Computed values

PET-MAD-S 1.6+D3(BJ) (machine-learned potential) gives a two-dimensional structure of Sn₂PtSSe₅ (biaxial in-plane strain ε = +1.5%) a ΔE vs. the undeformed cell of 5.245 meV/atom and a mean in-plane stress (σxx + σyy)/2 (negative in compression) of 1.340 N/m.
GFN1-xTB (tight binding) predicts that GeSi₅N₈ (I4̄) (+1.6% biaxial (001) strain at constant perpendicular cell length) has a ΔE vs. the undeformed cell of 7.372 meV/atom and a mean biaxial stress (tension positive) of 6.758 GPa.
SevenNet-l3i5 (machine-learned potential) gives barium strontium zirconium oxide (BaSrZr₂O₆) (Amm2) ([001] axis strained uniaxially by -0.5%) a ΔE vs. the undeformed cell of 0.212 meV/atom and a σ (uniaxial, tension positive) of -0.893 GPa.
LDA gives anti-CdCl2-type Cs2O (R-3m) (+2.4% biaxial strain in the (0001) plane) a ΔE vs. the undeformed cell of 3.870 meV/atom and a mean biaxial stress (tension positive) of 0.810 GPa.
MACE-MPA-0 (machine-learned potential) gives K₂PbSiTe₄ (C2/m) (+1.5% equibiaxial strain in (001)) a ΔE vs. the undeformed cell of 2.146 meV/atom and a mean biaxial stress (tension positive) of 0.644 GPa.
LDA gives wurtzite aluminum antimonide (-2.25% biaxial (101̄0) strain at constant perpendicular cell length) a ΔE vs. the undeformed cell of 13.02 meV/atom and a mean biaxial stress (tension positive) of -3.417 GPa.
PBEsol predicts that chalcopyrite copper gallium diselenide (uniaxial ε_[110] = +1%, ε⊥ = 0) has a ΔE vs. the undeformed cell of 0.791 meV/atom and a σ (uniaxial, tension positive) of 1.172 GPa.
PBE gives In₂Ga₃P₃As₂ (Cm) (-1.5% equibiaxial strain in (100)) a ΔE vs. the undeformed cell of 4.693 meV/atom and a mean biaxial stress (tension positive) of -2.038 GPa.
PBEsol gives Ge₃Si (Cm) (+3% biaxial (001) strain at constant perpendicular cell length) (remark: doubtful) a ΔE vs. the undeformed cell of 21.14 meV/atom.
PBE gives magnesium zinc sulfide (MgZn₅S₆) (Cm) (uniaxial ε_[001] = +3%, ε⊥ = 0) a ΔE vs. the undeformed cell of 5.483 meV/atom and a σ (uniaxial, tension positive) of 2.982 GPa.
MACE-MPA-0 (machine-learned potential) gives Fe₃GeS₄O (P6̄m2) (+2.4% biaxial (0001) strain at constant perpendicular cell length) a ΔE vs. the undeformed cell of 9.727 meV/atom and a mean biaxial stress (tension positive) of 3.170 GPa.
revPBE+D3 gives zinc-blende GaN (F-43m) (+0.8% uniaxial strain along [001]) a ΔE vs. the undeformed cell of 0.308 meV/atom and a σ (uniaxial, tension positive) of 1.256 GPa.
PBE predicts that TaW6 (I4/mmm) (-0.75% biaxial strain in the (001) plane) has a ΔE vs. the undeformed cell of 3.161 meV/atom and a mean biaxial stress (tension positive) of -4.133 GPa.
MACE-MPA-0 (machine-learned potential) gives NiSb3 (Im-3) (-1% biaxial strain in the (110) plane) a ΔE vs. the undeformed cell of 2.121 meV/atom and a mean biaxial stress (tension positive) of -1.396 GPa.
PET-OMat-S (machine-learned potential) predicts that potassium cadmium antimonide (KCdSb) (P4/nmm) (+3% biaxial (001) strain at constant perpendicular cell length) has a ΔE vs. the undeformed cell of 8.880 meV/atom and a mean biaxial stress (tension positive) of 1.308 GPa.
PBEsol predicts that ZnSnSb2 (I-42d) (+2.4% biaxial strain in the (001) plane, other dimensions held) has a ΔE vs. the undeformed cell of 10.75 meV/atom and a mean biaxial stress (tension positive) of 2.255 GPa.
SevenNet-0 (machine-learned potential) predicts that Ca2Cd2SbAsI2 (Fmm2) (+1.2% shear strain between [001] and [100]) has a ΔE vs. the undeformed cell of -1.517 meV/atom and a shear stress of -0.104 GPa.
PET-OMat-S (machine-learned potential) gives a two-dimensional structure of Hf₄PtS₈TeSe (biaxial in-plane strain ε = +2.25%) a ΔE vs. the undeformed cell of 8.290 meV/atom and a mean in-plane stress (σxx + σyy)/2 (negative in compression) of 1.508 N/m.
LAK predicts that Zn₂SSe (P4̄m2) (+0.75% equibiaxial strain in (001)) (remark: doubtful: the cell isn't fully relaxed) has a ΔE vs. the undeformed cell of 0.767 meV/atom and a mean biaxial stress (tension positive) of 0.633 GPa.
MACE-MPA-0 (machine-learned potential) gives rutile-type silica ([110] axis strained uniaxially by +1.2%) a ΔE vs. the undeformed cell of 1.807 meV/atom and a σ (uniaxial, tension positive) of 5.832 GPa.
PET-MAD-S 1.6 (machine-learned potential) gives a two-dimensional structure of zirconium tin selenide (ZrSnSe₄) (+2.4% in-plane uniaxial strain perpendicular to the shortest lattice vector) a ΔE vs. the undeformed cell of 3.856 meV/atom and a uniaxial stress as force per unit width (positive for tension) of 1.208 N/m.
MACE-MPA-0 (machine-learned potential) predicts that nickel lead phosphide (NiPb₃P₄) (I4̄2m) (+2% equibiaxial strain in (100)) has a ΔE vs. the undeformed cell of 1.215 meV/atom and a mean biaxial stress (tension positive) of 0.397 GPa.
Tersoff (force field) predicts that wurtzite gallium arsenide (+1.5% biaxial (0001) strain at constant perpendicular cell length) has a ΔE vs. the undeformed cell of 5.279 meV/atom and a mean biaxial stress (tension positive) of 2.417 GPa.
MACE-MPA-0 (machine-learned potential) gives IrCo₂ intermetallic (P3̄m1) (uniaxial ε_[0001] = +2.4%, ε⊥ = 0) (remark: not the ground state) a ΔE vs. the undeformed cell of 9.238 meV/atom and a σ (uniaxial, tension positive) of 9.552 GPa.
LDA gives Sn₅S₄Se (Immm) (+2% biaxial (001) strain at constant perpendicular cell length) a ΔE vs. the undeformed cell of 8.377 meV/atom and a mean biaxial stress (tension positive) of 2.714 GPa.
PBE gives zinc telluride (-1% equibiaxial strain in (001)) a ΔE vs. the undeformed cell of 1.243 meV/atom and a mean biaxial stress (tension positive) of -0.618 GPa.
rigid-ion Morse (force field) predicts that BaSrTi2O6 (Amm2) (+0.5% biaxial strain in the (010) plane) (remark: doubtful) has a ΔE vs. the undeformed cell of 0.678 meV/atom and a mean biaxial stress (tension positive) of 1.722 GPa.
SevenNet-l3i5 (machine-learned potential) predicts that HfNbTi2O8 (Cm) (-0.75% biaxial strain in the (001) plane) has a ΔE vs. the undeformed cell of 1.284 meV/atom and a mean biaxial stress (tension positive) of -2.046 GPa.
PBE predicts that BYNO (Fm3̄m) ([111] axis strained uniaxially by -0.75%) has a ΔE vs. the undeformed cell of 0.516 meV/atom and a σ (uniaxial, tension positive) of -1.285 GPa.
CHGNet 0.3.0 (machine-learned potential) gives CuAu-I ordered InGaAs₂ (+0.8% equibiaxial strain in (001)) a ΔE vs. the undeformed cell of 0.261 meV/atom and a mean biaxial stress (tension positive) of 0.197 GPa.
SevenNet-l3i5+D3(BJ) (machine-learned potential) gives half-Heusler ScPdSb (F-43m) (+1.5% biaxial strain in the (110) plane) a ΔE vs. the undeformed cell of 3.973 meV/atom and a mean biaxial stress (tension positive) of 1.990 GPa.
Tersoff (force field) predicts that 51R-SiC (R3m) (+1.6% biaxial strain in the (0001) plane) has a ΔE vs. the undeformed cell of 9.500 meV/atom and a mean biaxial stress (tension positive) of 8.909 GPa.